When a Cl atom (bonded to 2 Al of the surface) of the adsorbed product of the step MoCl4* → MoCl3* + Cl* (earlier: MoCl5 dissociates at its bond to Cl) on Al(111) (clean surface) (at a coverage of 0.91/nm²) is calculated with r2SCAN on r2SCAN+rVV10 geometries (remark: the product may have lower forms), the Cl Bader charge (ground state) is -0.89 e, the Cl Bader charge (core-hole state, incl. hole charge) is -0.19 e and the change in adsorbate Bader electron population from the ground state to the core-hole state (overestimates electron transfer) is 0.39.

When a Cl atom (bonded to Ti, and to Hf of the surface) of intact adsorbed TiCl4 on amorphous HfO2 with 6.7 OH per nm² (coverage 0.84 per nm²) is calculated with r2SCAN on r2SCAN+rVV10 geometries (remark: one small patch, and a learned potential made the glass; a bond of the surface opens), the Cl Bader charge (ground state) is -0.68 e, the Cl Bader charge (core-hole state, incl. hole charge) is 0.02 e and the change in adsorbate Bader electron population from the ground state to the core-hole state (overestimates electron transfer) is 0.20.

We ran r2SCAN on r2SCAN+rVV10 geometries on a Cl atom (bonded to Zr) of intact adsorbed ZrCl4 on Ru(0001), with a quarter layer of O in hcp hollows (2×2) (coverage 0.99 per nm²) and found that its Cl Bader charge (ground state) is -0.60 e, its Cl Bader charge (core-hole state, incl. hole charge) is 0.03 e and its change in adsorbate Bader electron population from the ground state to the core-hole state (overestimates electron transfer) is 0.71.

When a Cl atom (bonded to Ta; accepting an H bond from N; one of 4 alike) of intact adsorbed TaCl5 on β-Si3N4(0001) surface with 6.0 NH2 and 6.0 NH groups per nm² (at a coverage of 0.67/nm²) is calculated with r2SCAN on r2SCAN+rVV10 geometries (remark: a bond of the surface opens), the Cl Bader charge (ground state) is -0.61 e, the Cl Bader charge (core-hole state, incl. hole charge) is 0.04 e, the change in adsorbate Bader electron population from the ground state to the core-hole state (overestimates electron transfer) is 0.17 and the range (max − min) of Cl 2p3/2 shifts over like atoms in the initial-state approximation is 0.51 eV.

When a Cl atom (bonded to Al; accepting an H bond from O) of intact adsorbed AlMe2Cl on amorphous SiO2 with 4.1 OH per nm² (coverage 0.69 per nm²) is calculated with r2SCAN on r2SCAN+rVV10 geometries (remark: one small patch, and a learned potential made the glass; the surface is metastable, as it has a lower form), the Cl Bader charge (ground state) is -0.82 e, the Cl Bader charge (core-hole state, incl. hole charge) is 0.00 e and the change in adsorbate Bader electron population from the ground state to the core-hole state (overestimates electron transfer) is 0.09.

We ran r2SCAN on r2SCAN+rVV10 geometries on a Cl atom (in Cl3Si; bonded to Si, and to Al of the surface) of reacted SiCl4 (split into Cl3Si (on Al and N) and Cl (on Al)) on clean (10-10) surface of AlN (at a coverage of 1.08/nm²) (remark: other products may be lower) and found that its Cl Bader charge (ground state) is -0.80 e, its Cl Bader charge (core-hole state, incl. hole charge) is -0.07 e and its change in adsorbate Bader electron population from the ground state to the core-hole state (overestimates electron transfer) is 0.18.

When a Cl atom (in BCl2; bonded to B; one of 2 alike) of reacted BCl3 (split into BCl2F (with F from the slab, with no bond to the surface) and Cl (on Si)) on F-covered Si(100)-p(2×1) with all dimers doubly occupied (one F per dimer Si) (at a coverage of 0.85/nm²) is calculated with r2SCAN on r2SCAN+rVV10 geometries (remark: other products may be lower), the Cl Bader charge (ground state) is -0.68 e, the Cl Bader charge (core-hole state, incl. hole charge) is 0.09 e and the change in adsorbate Bader electron population from the ground state to the core-hole state (overestimates electron transfer) is 0.12.

We ran r2SCAN on r2SCAN+rVV10 geometries on a Cl atom (in Cl3Hf; bonded to Hf; accepting an H bond from O; Cl-Hf 2.44 Å) of the adsorbed product of the step O-H* + HfCl4 → O-HfCl3* + HCl on hydroxylated α-Al2O3(0001) surface with 15.3 bridging OH groups per nm² (at a coverage of 0.73/nm²) (remark: the product may have lower forms) and found that its Cl Bader charge (ground state) is -0.69 e, its Cl Bader charge (core-hole state, incl. hole charge) is 0.06 e and its change in adsorbate Bader electron population from the ground state to the core-hole state (overestimates electron transfer) is 0.19.